Computed values

Compound; Case; Theory; Remark; Closest Ru···O contact, Ru of the molecule to O of an inhibitor [angstrom]; Height of the precursor Ru atom above the topmost heavy atom of the undisturbed layer [angstrom]; q_Bader of the adsorbed molecule [e]
amorphous SiO2 with 4.1 OH/nm²; "RuO4 adsorbed on a full inhibitor layer of butylphosphonic acid (bound by BuPO3H2 + OH* → PC4H10O3* + H2O; 3.4 per nm²), in-plane cell area 1.45 nm²"; r2SCAN+rVV10; "one patch of a glass that a learned potential made; the slab has a lower form"; 3.07; -2.6; -0.04